Computed values

Calculations on YMg2Si2 (C2/m) with DFT (PBEsol) yield an electrical resistivity at 300 K of 18 μΩ cm.
Calculations on BePbZn2S4 (#121) with HSE06 hybrid DFT yield a computed minimum direct energy gap of 2.847 eV.
With r2SCAN meta-GGA, we obtain for zinc oxide (#216) ([001] axis strained uniaxially by +3%) a direction-averaged lattice contribution to the thermal conductivity at 300 K of 53.80 W m⁻¹ K⁻¹, a κ_L perpendicular to c at 300 K of 52.59 W m⁻¹ K⁻¹, a phonon thermal conductivity along the c-axis at 300 K of 56.21 W m⁻¹ K⁻¹ and a κ_l,avg (300 K, no isotope scattering) of 60.30 W m⁻¹ K⁻¹. In the lab, unstrained ZnO (P63mc) shows a thermal conductivity of 54 W/(m K) (single crystal, along c, 300 K). In the lab, unstrained ZnO (hexagonal, P63mc) shows a thermal conductivity of 54 W/(m K) (300 K, mean over crystal axes). In the lab, unstrained ZnO (wurtzite, P63mc) shows a thermal conductivity of 60 W/(m K) (in the basal plane).
With HISS+SOC, we obtain for K2AgNbO4 (#82) a computed E_gap of 4.5 eV.
With DFT (PBEsol), we obtain for ordered AgTe0.25S1.75 (#1) (under biaxial strain of +2.4% in the (001) plane) a wavenumber of the lowest-lying optical phonon at the Brillouin zone centre (negative if imaginary) of 28.17 cm-1.
With HISS, we obtain for Ga2Al2As3Sb (#5) (under biaxial strain of -2% in the (001) plane) a volume per atom of 23 Å³/atom.
Calculations on SrScZn2Ga2 (#164) with r2SCAN meta-GGA yield an elastic stiffness coefficient c33 of 89.70 GPa, an elastic stiffness coefficient c44 of 35.10 GPa, a VRH Poisson's ratio of 0.202, a longitudinal acoustic velocity (polycrystalline average) of 4.794 km s⁻¹, a polycrystalline shear wave velocity of 2.930 km s⁻¹ and a Debye temperature derived from elastic moduli of 349.9 K.
Calculations on HfZr4Zn3 (P4/mmm) with DFT (PBEsol) yield an elastic stiffness coefficient c33 of 124.7 GPa, an elastic stiffness coefficient c44 of 78.26 GPa, a VRH Poisson's ratio of 0.344, a longitudinal acoustic velocity (polycrystalline average) of 4.469 km s⁻¹, a polycrystalline shear wave velocity of 2.177 km s⁻¹ and a Debye temperature derived from elastic moduli of 273.2 K.